First-principles data

## BaCa2Y6O12 (P-6), at 300 K
r²SCAN results
median heat-carrier speed in the least thermally conductive direction: 2.5 km/s
median phonon scattering time for heat-carrying modes in the direction of poorest heat conduction: 13 ps

## BaCu3O4 (Cmmm), for T = 600 K
r²SCAN results
median speed of heat-carrying phonons along the highest-κ direction: 2.5 km/s
median phonon lifetime (heat-carrying modes, κ_max direction): 0.91 ps

## CuPt3O8 (R-3m), at 300 K
r2SCAN+rVV10 results
median speed of heat-carrying phonons along the highest-κ direction: 2.7 km/s
median phonon lifetime (heat-carrying modes, κ_max direction): 31 ps

## RbCdBr3 (Pnma), for T = 300 K
r2SCAN+rVV10 results
median heat-carrier speed in the least thermally conductive direction: 1.2 km/s
median phonon scattering time for heat-carrying modes in the direction of poorest heat conduction: 10 ps

## ScOCl (Pmmn), for T = 300 K
r2SCAN+rVV10 results
median speed of heat-carrying phonons along the highest-κ direction: 3.1 km/s
median phonon lifetime (heat-carrying modes, κ_max direction): 4.3 ps

## Nb3SBr7 (P3m1), for T = 600 K
r2SCAN+rVV10 results
median speed of heat-carrying phonons along the highest-κ direction: 2.0 km/s
median phonon lifetime (heat-carrying modes, κ_max direction): 8.8 ps

## YMoN3 (Cmcm), for T = 600 K
r²SCAN results
median heat-carrier speed in the least thermally conductive direction: 2.5 km/s
median phonon scattering time for heat-carrying modes in the direction of poorest heat conduction: 7.0 ps

## Hf2ZrS6 (C2/m), for T = 300 K
r2SCAN+rVV10 results
median speed of heat-carrying phonons along the highest-κ direction: 3.1 km/s
median phonon lifetime (heat-carrying modes, κ_max direction): 58 ps

## BaIn2P2 (P21/m), at 300 K
r2SCAN+rVV10 results
median speed of heat-carrying phonons along the highest-κ direction: 1.3 km/s
median phonon lifetime (heat-carrying modes, κ_max direction): 17 ps

## 1T-ZrSe2 (P-3m1), at 600 K
r2SCAN+rVV10 results
median speed of heat-carrying phonons along the highest-κ direction: 2.3 km/s
median phonon lifetime (heat-carrying modes, κ_max direction): 7.4 ps

## hexagonal LiCdBO3, for T = 600 K
r²SCAN results
median heat-carrier speed in the least thermally conductive direction: 2.3 km/s
median phonon scattering time for heat-carrying modes in the direction of poorest heat conduction: 8.4 ps

## GeSeS (Pmm2), for T = 300 K
r2SCAN+rVV10 results
median speed of heat-carrying phonons along the highest-κ direction: 3.8 km/s
median phonon lifetime (heat-carrying modes, κ_max direction): 10 ps

## CuAlP2S6 (R3), for T = 600 K
r2SCAN+rVV10 results
median heat-carrier speed in the least thermally conductive direction: 1.8 km/s
median phonon scattering time for heat-carrying modes in the direction of poorest heat conduction: 8.9 ps

## 2H-SnS2 (P-3m1), for T = 600 K
r2SCAN+rVV10 results
median speed of heat-carrying phonons along the highest-κ direction: 2.8 km/s
median phonon lifetime (heat-carrying modes, κ_max direction): 7.1 ps

## NbSe2Cl2 (P-1), for T = 300 K
r2SCAN+rVV10 results
median speed of heat-carrying phonons along the highest-κ direction: 2.6 km/s
median phonon lifetime (heat-carrying modes, κ_max direction): 18 ps

## CsTiF4 (P4/nmm), for T = 300 K
r2SCAN+U results
median speed of heat-carrying phonons along the highest-κ direction: 2.1 km/s
median phonon lifetime (heat-carrying modes, κ_max direction): 0.46 ps

## NaDyS2 (R-3m), for T = 300 K
r²SCAN results
median heat-carrier speed in the least thermally conductive direction: 2.0 km/s
median phonon scattering time for heat-carrying modes in the direction of poorest heat conduction: 34 ps

## FeIrBr6 (P-31c), for T = 600 K
r2SCAN+U+rVV10 results
median speed of heat-carrying phonons along the highest-κ direction: 1.3 km/s
median phonon lifetime (heat-carrying modes, κ_max direction): 6.4 ps

## Au3ScO6 (P-1), at 600 K
r²SCAN results
median speed of heat-carrying phonons along the highest-κ direction: 2.5 km/s
median phonon lifetime (heat-carrying modes, κ_max direction): 6.0 ps

## MgPtTeO6 (P-31c), for T = 300 K
r²SCAN results
median speed of heat-carrying phonons along the highest-κ direction: 2.5 km/s
median phonon lifetime (heat-carrying modes, κ_max direction): 17 ps

## V3As2O9 (P4bm), for T = 600 K
r2SCAN+U+rVV10 results
median speed of heat-carrying phonons along the highest-κ direction: 3.2 km/s
median phonon lifetime (heat-carrying modes, κ_max direction): 7.7 ps

## BaBiO2Cl (Cmcm), at 300 K
r²SCAN results
median speed of heat-carrying phonons along the highest-κ direction: 1.7 km/s
median phonon lifetime (heat-carrying modes, κ_max direction): 13 ps

## RbGa3(SeO3)2F6 (P63mc), at 300 K
r²SCAN results
median speed of heat-carrying phonons along the highest-κ direction: 1.4 km/s
median phonon lifetime (heat-carrying modes, κ_max direction): 2.0 ps

## CrGeS3 (P21/m), for T = 600 K
r2SCAN+rVV10 results
median heat-carrier speed in the least thermally conductive direction: 1.7 km/s
median phonon scattering time for heat-carrying modes in the direction of poorest heat conduction: 24 ps

## CuFeAsO6 (C2/c), for T = 600 K
r2SCAN+U results
median heat-carrier speed in the least thermally conductive direction: 1.9 km/s
median phonon scattering time for heat-carrying modes in the direction of poorest heat conduction: 4.4 ps

## TlGaTe2 (I4/mcm), for T = 300 K
r2SCAN+rVV10 results
median heat-carrier speed in the least thermally conductive direction: 0.92 km/s
median phonon scattering time for heat-carrying modes in the direction of poorest heat conduction: 15 ps

## Ca2HfS4 (Cmmm), for T = 300 K
r²SCAN results
median speed of heat-carrying phonons along the highest-κ direction: 2.3 km/s
median phonon lifetime (heat-carrying modes, κ_max direction): 9.2 ps

## InSbTe3 (P21/m), for T = 300 K
r2SCAN+rVV10 results
median heat-carrier speed in the least thermally conductive direction: 1.0 km/s
median phonon scattering time for heat-carrying modes in the direction of poorest heat conduction: 48 ps

## In2AlAsSe3 (Cm), for T = 300 K
r2SCAN+rVV10 results
median heat-carrier speed in the least thermally conductive direction: 1.2 km/s
median phonon scattering time for heat-carrying modes in the direction of poorest heat conduction: 35 ps

## Gd3RuO7 (Cmc21), for T = 300 K
r²SCAN results
median heat-carrier speed in the least thermally conductive direction: 1.6 km/s
median phonon scattering time for heat-carrying modes in the direction of poorest heat conduction: 2.5 ps

## YTiO3F (C2/m), at 300 K
r²SCAN results
median speed of heat-carrying phonons along the highest-κ direction: 2.6 km/s
median phonon lifetime (heat-carrying modes, κ_max direction): 3.8 ps

## PtInF6 (P-1), at 300 K
r²SCAN results
median heat-carrier speed in the least thermally conductive direction: 1.6 km/s
median phonon scattering time for heat-carrying modes in the direction of poorest heat conduction: 7.2 ps